GGA-PBE gives Zn2STe (space group P3m1) (+1.12% shear strain between [1-100] and [11-20]) an electron band mass of 0.11 m₀.